Computed values

r2SCAN meta-GGA predicts that the (101̄0) surface of CrRhAs (P6̄2m) (slab thickness = 22.1 Å) (remark: not the ground state) has a work function Φ of 4.25 eV.